crystal; symmetry; functional; E_form [eV per atom]
Li3Mg2O6Ru; C2/m; r²SCAN; -2.20
LiV2Cl6; Pnn2; r²SCAN; -1.77